Calculated properties

H2K7La5O10 (No. 166) by r2SCAN meta-GGA → magnetization M 0.0 Bohr magnetons per atom
Ca3Cu12NiO16 (No. 42) by r2SCAN meta-GGA → magnetization M 0.0 Bohr magnetons per atom